DFT-r2SCAN run on AlGaN2, sheet (remark: doubtful: the cell and its end members may not have kept one structure) finished: mixing energy relative to isostructural AlN and GaN sheets = 3.190 meV/atom